PBEsol on HSE06 geometries predicts that a molybdenum–nitrogen defect pair (Mo_{In}–N_{O}) in bixbyite indium oxide (space group Ia-3) (charge +1, spin 1/2, on the In site with 6 O at a mean 2.19 Å, about C1 symmetry, nucleus: In with 5 O at 2.16 to 2.19 Å and 1 N at 2.40 Å, 3.31 Å from the atom with the most spin) (remark: not a gapped ground state in this method) has a NQCC of ¹¹⁵In of 173 MHz and a Voronoi atomic spin population ρ of 0.003 electrons.